Calculations on a C atom (bonded to H and 3 C) of gaseous pentamethylcyclopentadiene (C5Me5H) (isolated molecule) with r2SCAN ΔSCF on r2SCAN+rVV10 geometries yield a C 1s ionization potential (IP, relative to vacuum, aligned to one experimental line) of 290.20 eV, a C 1s core-level shift with respect to C bound to 4 H atoms in gaseous CH4 of -0.64 eV, an initial-state C 1s chemical shift referenced to C bonded to 4 H atoms in the free CH4 molecule of 0.56 eV and a final-state contribution to the C 1s core-level shift relative to C bonded to 4 H in gas-phase CH4 of -1.20 eV.
Calculations on tetrakis(dimethylamido)hafnium adsorbed on a full inhibitor layer of hexamethyldisilazane (bound by SiMe3(NHSiMe3) + H* → SiC3H9* + SiC3H11N; 2.5 per nm²), less one molecule per cell, on amorphous HfO2 with 6.7 OH per nm² (1.19 nm² cell) with transition-state theory on ωB97M-V//r2SCAN+rVV10 (remark: not checked against measurements; one patch of a glass that a learned potential made; with estimated vibrations) yield an Arrhenius E_des for intact molecular desorption at 250 °C of 1.02 eV, a log10[k_des,mol (s⁻¹)] at 150 °C of 6.9, a log10[k_des,mol (s⁻¹)] at 250 °C of 9.2 and a log10[k_des,mol (s⁻¹)] at 350 °C of 10.8.
Calculations on the gas-phase reaction BCl2(O2CH) → BHCl2 + CO2 with PBE0-D3(BJ) yield a size of the imaginary frequency along the reaction coordinate at the transition state of 495 cm-1, a C···H separation in the TS structure for the bond undergoing scission of 1.583 Å, a B···O separation in the TS structure for the bond undergoing scission of 1.611 Å and a dTS(B-H), forming bond of 1.293 Å.
With a collision-limit estimate on CCSD(T)//PBE0-D3(BJ), we obtain for the gas-phase reaction InBr3(OMe2) → InBr3 + Me2O (remark: not checked against measurements) a log10 k∞ (s⁻¹), upper bound, 200 °C of 7.2, a log10 k∞ (s⁻¹), upper bound, 300 °C of 9.0 and a log10 k∞ (s⁻¹), upper bound, 400 °C of 10.3.